First-principles data

Q: What does transition-state theory on HSE06-D3(BJ)//r²SCAN+rVV10 give for the reaction Hf(NMe2)4 → Hf(NMe2)3* + NMe2* (Hf(NMe2)4 = tetrakis(dimethylamido)hafnium) at a full inhibitor layer of aniline (bound by aniline → C6H6N* + H*; 1.7 per nm²), less one molecule per cell, on bare amorphous HfO2 (1.19 nm² cell, gas at 10 Pa) (remark: not checked against measurements; from a constrained structure, not a true saddle; one patch of a glass that a learned potential made; other bonds change too; the constraint may raise the top; the reference layer relaxed to a lower form; with estimated vibrations)?
A: The common logarithm of the net per-site reaction rate in s⁻¹ at 150 °C, competition from other reactions ignored is 0.5, the common logarithm of the net per-site reaction rate in s⁻¹ at 250 °C, competition from other reactions ignored is 2.8 and the common logarithm of the net per-site reaction rate in s⁻¹ at 350 °C, competition from other reactions ignored is 3.9.